## orthorhombic AsPO4 (Pnma, orthorhombic), scheme: MBD-FI, parts: layers
HSE06+TS (on r²SCAN+D4's structures) results
HSE06+TS exfoliation energy: 50.5 meV/Å²

## monoclinic HgPb2O2I2 (C2/m, monoclinic), scheme: MBD-FI, parts: layers
HSE06+TS (on r²SCAN+rVV10's structures) results
HSE06+TS exfoliation energy: 21.2 meV/Å²